Calculated properties

Compound, Space group, System, Functional, Remark, Result
CsInSe2, I-4m2, lattice parameters set to CsInTe2 values, MACE-MPA-0 (machine-learned potential), without LO-TO splitting, highest Γ-point phonon frequency 162 cm⁻¹
CdHgS2, I-42d, +0.5% biaxial strain in the (100) plane, SevenNet-0+D3(BJ) (machine-learned potential), -, total energy per atom referenced to zero strain 0.096 meV/atom; mean in-plane stress σ_∥ (positive = tensile) 0.120 GPa